DFT results

According to LAK on r²SCAN geometries, an O atom (bonded to 1 In, 1 Ga and 1 Zn; 3.21 Å from the defect) at interstitial H (charge +1; as a hydroxyl; nearest metals In at 2.6 Å, In at 2.6 Å, Ga at 2.8 Å, Zn at 3.4 Å and In at 3.5 Å) in InGaZnO4 in a low-density amorphous state at 4.75 g/cm³ (remark: such values missed their lab check; a learned potential made the glass) has a ¹⁷O quadrupolar coupling constant C_Q of 4.51 MHz.
According to HSE06 + Boltzmann transport with a constant relaxation time, LuSi [Cmcm] (r2SCAN structure, axes c < a < b) (remark: the same calculation in r2SCAN missed its lab check on Hall coefficients for a constant mean free path; so anisotropic that a polycrystal's value can lie far from the mean) has a 295 K ordinary Hall coeff. (low field, B along a, − for electrons, + for holes) of 0.595 ×10⁻¹⁰ m³/C, a low-field Hall coefficient R0 for H ∥ b at T = 295 K of 3.74 ×10⁻¹⁰ m³/C, an ordinary Hall resistivity per unit field ρH/B at 295 K for weak B along c (negative for electron-like conduction) of 6.13 ×10⁻¹⁰ m³/C and a directional mean of the ordinary Hall coefficient for ωcτ ≪ 1 at 295 K (RH < 0 for electrons) of 3.49 ×10⁻¹⁰ m³/C.
At the PBE0-D3(BJ) level, gaseous MgCp(SiMe3) shows a molecular dipole moment of 0.53 D, an E(HOMO) of -6.08 eV, a theoretical HOMO-LUMO energy gap of 5.73 eV, a zero point energy of 511.6 kJ/mol, a standard entropy S° at 298 K of 489 J/(mol K) and a strongest IR band position (harmonic) of 800 cm⁻¹.
At the PBEsol on rescaled r²SCAN geometries level, O bound to the Ti vacancy in TiAl (titanium monoaluminide) [P4/mmm] (O coordination: 2 Al + 3 Ti, vacancy E_f included, O ref.: H2O with H2 evolved, Ti ref.: pure element) (remark: not checked against measurements; run without spin, though r2SCAN would give the crystal moments) shows an energy of solution ΔE_sol (ZPE not included) of 0.44 eV and an energy of solution corrected for zero-point vibrations using r2SCAN frequencies of 0.21 eV.
According to PW6B95-D3(BJ)//ωB97X-D3(BJ), the product complex for the gas-phase abstraction reaction TiBr4 + SiCl3 → TiBr3 + SiBrCl3 (spin multiplicity 2) (remark: not checked against measurements) has a relative enthalpy ΔH at 298 K (isolated reactants taken as zero) of -112.7 kJ/mol.
According to transition-state theory on r²SCAN+rVV10 with PBEsol's prefactor, a single Mo adatom on Ru(0001) with 0.25 ML Ge substituted into the top layer (remark: not checked against measurements; the slab's magnetism may be an artefact; the added element's arrangement is assumed; the prefactor is assumed, and may be tenfold off) has a surface exchange rate per path for the adatom at 25 °C of 8.3e-06 s⁻¹, a surface exchange rate per path for the adatom at 100 °C of 0.028 s⁻¹, a surface exchange rate per path for the adatom at 250 °C of 290 s⁻¹ and a surface exchange rate per path for the adatom at 400 °C of 50000 s⁻¹.
At the RPBE//rev-vdW-DF2 level, the bond scission of adsorbed CH3CH(CH3)O that gives CH3C(CH3)O* and H* on tungsten (110) (remark: not checked against measurements) shows a reaction energy with each species adsorbed separately of 0.04 eV.
According to G0W0@r²SCAN + r²SCAN+rVV10 relaxation energies, the C_Ge defect in ordered GeSe0.75S0.25 [P-1] (atomically ordered alloy, substitution at the 2i Wyckoff site, 3 neighbouring Se atoms, average site–Se distance 2.55 Å) (remark: a charge may not be stable; not converged with the cell's size; not checked against measurements) has a (2+/+) defect level above the top of the valence band of 0.31 eV.
According to r²SCAN with a full core hole, an O atom (neighbours Ga at 1.85 Å (which has 4 O), In at 2.08 Å (5 O), In at 2.19 Å (4 O); 3.57 Å from the defect) at an O vacancy (charge 0; the missing O was bonded to 1 In, 1 Ga and 2 Zn; nearest metals Zn at 1.6 Å, In at 1.9 Å, Zn at 2.3 Å, Ga at 2.5 Å and Zn at 3.2 Å) in amorphous 1:1:2 indium-gallium-zinc oxide (remark: such values missed their lab check; a learned potential made the glass; it may ionize in a larger cell; includes a lasting rearrangement of the glass) has an E_onset(with defect) − E_onset(without defect) for the same atom's O K-edge absorption of -0.65 eV and an O K-edge XAS centroid shift vs. the same atom in the defect-free structure of 0.01 eV.
At the HSE06 ΔSCF on r²SCAN geometries level, the Ge_Si–V_O pair in α-quartz silicon(IV) oxide (charge +2, atom: O with 3 Si at 1.77 to 1.82 Å, 1.8 Å from the defect) (remark: such values missed their lab check; an unsure alignment) shows a ΔEB(O 1s) relative to the perfect crystal of 3.55 eV.
At the HSE06 on r²SCAN geometries level, a Zn atom (bonded to 4 O at 1.91 to 2.02 Å) in amorphous 3:1:1 indium-gallium-zinc oxide (pristine, quenched model 2) (remark: such values missed their lab check; a learned potential made the glass; the sign means little, as η is near 1) shows a zinc-67 quadrupolar coupling C_Q of -14.6 MHz.
At the DFT-r2SCAN level, Si3N4 (trisilicon tetranitride) [P63/m] (structure type β-Si3N4, tensile axis ∥ [10-10], other σij = 0) (remark: not checked against measurements) shows an engineering strain corresponding to the ideal tensile strength of 21.6 %.